DFT results

Ba2NbO6Ti (P4/mmm, tetragonal) | DFT-PBEsol | density of states within about 0.2 eV of the Fermi level 0.197 states/eV per atom